{"compound": "Ti3Co4Ga", "space_group": "R-3m", "method": "r²SCAN", "nearest neighbours (Ti–Co) [Å]": 2.50, "nearest neighbours (Co–Ga) [Å]": 2.57}
{"compound": "La3YMg4", "space_group": "P4/mmm", "method": "r²SCAN", "nearest neighbours (Y–Mg) [Å]": 3.30, "nearest neighbours (La–Mg) [Å]": 3.43}
{"compound": "LaNi2Si", "space_group": "R-3m", "method": "r²SCAN", "nearest neighbours (Ni–Si) [Å]": 2.35, "nearest neighbours (La–Ni) [Å]": 2.99}
{"compound": "triclinic C₁₁H₁₃NO₄", "space_group": "P1̄", "method": "r2SCAN+rVV10", "nearest neighbours (H–N) [Å]": 1.02, "nearest neighbours (C–H) [Å]": 1.08, "nearest neighbours (C–O) [Å]": 1.22, "nearest neighbours (C–N) [Å]": 1.36, "nearest neighbours (C–C) [Å]": 1.38}
{"compound": "rhombohedral NaAgPb₂Br₆", "space_group": "R3", "method": "r2SCAN+rVV10", "nearest neighbours (Ag–Br) [Å]": 2.81, "nearest neighbours (Na–Br) [Å]": 2.87, "nearest neighbours (Pb–Br) [Å]": 3.02}
{"compound": "tetragonal Ti₂WP₂", "space_group": "P4/mbm", "method": "r²SCAN", "nearest neighbours (W–P) [Å]": 2.47, "nearest neighbours (Ti–P) [Å]": 2.50}
{"compound": "tetragonal MoCrRh₆", "space_group": "P4/mmm", "method": "r²SCAN", "nearest neighbours (Rh–Rh) [Å]": 2.68, "nearest neighbours (Cr–Rh) [Å]": 2.69, "nearest neighbours (Mo–Rh) [Å]": 2.69}
{"compound": "trigonal manganese(II) metavanadate", "space_group": "P3̄1m", "method": "r2SCAN+U", "nearest neighbours (V–O) [Å]": 1.87, "nearest neighbours (Mn–O) [Å]": 2.13}
{"compound": "orthorhombic copper indium disulfide", "space_group": "Pnma", "method": "r²SCAN", "nearest neighbours (Cu–S) [Å]": 2.20, "nearest neighbours (In–S) [Å]": 2.59}
{"compound": "triclinic C₃₆H₂₆Cd₂Cl₄N₈", "space_group": "P1̄", "method": "r2SCAN+rVV10", "nearest neighbours (C–H) [Å]": 1.08, "nearest neighbours (C–N) [Å]": 1.33, "nearest neighbours (Cd–N) [Å]": 2.29, "nearest neighbours (Cd–Cl) [Å]": 2.46}
{"compound": "orthorhombic Mg₂Pd₅In", "space_group": "Pbam", "method": "r²SCAN", "nearest neighbours (Mg–Pd) [Å]": 2.68, "nearest neighbours (Pd–In) [Å]": 2.69}
{"compound": "monoclinic PaSnS₄", "space_group": "C2/m", "method": "r2SCAN+rVV10", "nearest neighbours (Pa–S) [Å]": 2.63, "nearest neighbours (Sn–S) [Å]": 2.70}